Computed values

a-Al2O3 (7.2 OH/nm²) after the reaction O-H* + Ru(EtCp)2 → O-Ru(EtCp)* + EtCpH, reaction Ru(EtCp)* + H2 → RuH(EtCp)* + H* (with that H on an atom that held the fragment), A = 1.11 nm², P = 10 Pa
functional: transition-state theory on r²SCAN+rVV10
remark: not checked against measurements; one patch of a glass that a learned potential made; the slab has a lower form
log10 of the reverse rate constant in s⁻¹ (250 °C): 9.1

am-InGaZnO4, O atom (neighbours Ga at 2.02 Å (which has 5 O), In at 2.08 Å (5 O), In at 2.10 Å (5 O), Zn at 2.40 Å (5 O); 2.55 Å from the defect) at an O vacancy holding one H (charge -1; as H on metal; the missing O was bonded to 1 In, 1 Ga and 1 Zn; nearest metals In at 1.6 Å, Ga at 1.7 Å, Zn at 2.5 Å, Zn at 2.7 Å and Ga at 3.7 Å)
functional: LAK ΔSCF on r²SCAN geometries
remark: not checked against measurements; a learned potential made the glass; metals trap two of the electrons, and in HSE06 such forms are almost never as stable as charge +1; without the cell's charged background, about 0.2 eV higher per unit of positive charge
core-level O 1s binding-energy shift (relative to its element's mean in the defect-free film): -0.52 eV

LiIrIn2 (Fm-3m, no. 225)
functional: r²SCAN+SOC + Boltzmann transport
remark: the same calculation in r2SCAN missed its lab check
phonon-limited resistivity at 295 K: 10.5 μΩ cm
phonon-limited resistivity at 373 K: 13.4 μΩ cm
phonon-limited resistivity at 673 K: 24.5 μΩ cm

α-cristobalite SiO2(101) with 4.9 single silanols per nm², N atom (in C10H24MoN3; bonded to 2 C and Mo) of the adsorbed product of the step O-H* + Mo(NtBu)2(NMe2)2 → O-Mo(NtBu)2(NMe2)* + HNMe2, coverage 0.61 per nm²
functional: r²SCAN ΔSCF on r²SCAN+rVV10 geometries
remark: not checked against measurements; the product may have lower forms
core-level N 1s binding-energy shift (relative to N bonded to 2 C and Mo in gaseous Mo(NtBu)2(NMe2)2): 0.89 eV
initial-state part of the N 1s shift (relative to N bonded to 2 C and Mo in gaseous Mo(NtBu)2(NMe2)2): 1.47 eV
final-state (screening) part of the N 1s shift (relative to N bonded to 2 C and Mo in gaseous Mo(NtBu)2(NMe2)2): -0.58 eV

Ir (Fm-3m, no. 225), large two-dimensional adatom island on the (100) face, non-reconstructed, 0 K Wulff shape, step directions considered: [010] and [011]
functional: RPBE on rescaled PBEsol geometries
remark: the same calculation in r2SCAN+rVV10 missed its lab check; not converged with the slab's thickness or the k-mesh
ratio of the island's greatest width to its least: 1.41
share of the island's perimeter (taken by the step along [010]): 0.0 %
share of the island's perimeter (taken by the step along [011]): 100 %

clean (110) facet of Mo, MoCl5 adsorbed on a full inhibitor layer of trimethoxy(phenyl)silane (bound by SiPh(OMe)3 → SiC9H13O3* + ½ H2; 1.3 per nm²), 1.54 nm² supercell
functional: rev-vdW-DF2//r²SCAN+rVV10
remark: not checked against measurements
molecular adsorption energy (negative if bound): -3.35 eV

free-standing (100) film of 4 cation layers cut from body-centred tetragonal (P42/mnm) GaN, orientation given in the axes of a 5.5 × 5.5 × 3.2 Å cell, both faces clean
functional: r²SCAN on r²SCAN+rVV10 geometries
remark: not checked against measurements
surface energy (mean of both faces): 1.29 J/m²
energy relative to the bulk wurtzite (P63mc) phase: 463.9 meV per cation
energy of the crystal that it was cut from relative to the bulk wurtzite (P63mc) phase: 112.8 meV per cation
magnitude of the difference between its faces' vacuum levels: 0.00 eV

COH surface species on an Al3Ta(110) slab with aluminum termination
functional: r²SCAN+rVV10//rev-vdW-DF2
remark: the same calculation in rev-vdW-DF2 missed its lab check
formation energy (against CH4(g), H2O(g) and H2(g)): 2.70 eV

interstitial Ir in amorphous HfO2, net charge 0, mean of the cells
functional: HSE06 on r²SCAN geometries
remark: not checked against measurements; a learned potential made the glass; a lower path may be missing
barrier to migrate 10 Å from its lowest site: 3.11 eV

rearrangement of a ring-shaped C5 cluster adsorbed on Ru(10-15) into adsorbed CCCCC, ring-C5: a ring of bare carbon atoms
functional: optB88-vdW//rev-vdW-DF2
remark: not checked against measurements
reaction energy (each species adsorbed separately): -1.80 eV

gas-phase dissociation Sn(OH)(Me-amd) → Sn(Me-amd) + OH, Me-amd: N,N'-dimethylacetamidinato
functional: ωB97M-V//ωB97X-D3(BJ)
remark: not checked against measurements
bond dissociation energy at 0 K: 3.94 eV

TiO2 (structure type: anatase), film orientation: (101), biaxial strain: +0.5%, SG: C2/m
functional: DD-PBE0 on r²SCAN+rVV10 geometries
remark: not checked against measurements
calculated band gap: 3.50 eV